When ZrCSi [Fdd2, no. 43] (at 1.5 GPa) is calculated with PBE, the density of states within about 0.2 eV of the Fermi energy is 0.293 states/eV per atom. We ran r2SCAN on titanium nitride [Fm-3m, no. 225] (on the lattice of ZrN) and found that its density of states within about 0.2 eV of the Fermi energy is 0.592 states/eV per atom and its average vF is 5.445 10⁵ m/s. When B2NP [P-3m1, no. 164] (at 2 GPa) is calculated with r2SCAN+rVV10, the density of states within about 0.2 eV of the Fermi energy is 0.089 states/eV per atom. When Ta4VN5 [P-6m2, no. 187] is calculated with PBE, the density of states within about 0.2 eV of the Fermi energy is 0.066 states/eV per atom. We ran RPBE on Y2PTe2S [P-3m1, no. 164] (at 8 GPa) and found that its density of states within about 0.2 eV of the Fermi energy is 0.767 states/eV per atom. When Hf3Zr2CN4 [R3m, no. 160] is calculated with PBEsol, the density of states within about 0.2 eV of the Fermi energy is 0.307 states/eV per atom. We ran r2SCAN+D3(BJ) on Mg4PbP2Sb2 [P4/mmm] (on the lattice of Mg4PbP2As2) and found that its density of states within about 0.2 eV of the Fermi energy is 0.519 states/eV per atom. When AgInBi [Imm2, no. 44] (+2% uniaxial strain along [010]) is calculated with WC, the density of states within about 0.2 eV of the Fermi energy is 0.419 states/eV per atom and the average vF is 9.451 10⁵ m/s. We ran WC on LaBi2Pb [P4/mmm, no. 123] and found that its density of states within about 0.2 eV of the Fermi energy is 0.609 states/eV per atom and its average vF is 6.518 10⁵ m/s. When RuIr [P-6m2] (+1% biaxial strain in the (10-10) plane, other dimensions held) is calculated with SCAN, the density of states within about 0.2 eV of the Fermi energy is 0.830 states/eV per atom and the average vF is 5.810 10⁵ m/s. We ran PBEsol on As2PI [R-3m, no. 166] (at 4.5 GPa) and found that its density of states within about 0.2 eV of the Fermi energy is 0.493 states/eV per atom and its average vF is 8.556 10⁵ m/s. We ran RPBE on nickel disilicide [Fm-3m, no. 225] (at 3 GPa) and found that its density of states within about 0.2 eV of the Fermi energy is 0.297 states/eV per atom and its average vF is 6.777 10⁵ m/s. We ran LDA on Cu2IrGa [Fm-3m, no. 225] (at 5 GPa) and found that its density of states within about 0.2 eV of the Fermi energy is 0.439 states/eV per atom and its average vF is 6.945 10⁵ m/s. When a nanosheet of titanium diselenide is calculated with PBE, the density of states within about 0.2 eV of the Fermi energy is 0.274 states/eV per atom. We ran r2SCAN+rVV10 on Al2PBr [P4/mmm, no. 123] and found that its density of states within about 0.2 eV of the Fermi energy is 0.340 states/eV per atom and its average vF is 9.793 10⁵ m/s. When CaSbO3 [Pm-3m, no. 221] is calculated with PBE, the density of states within about 0.2 eV of the Fermi energy is 0.141 states/eV per atom.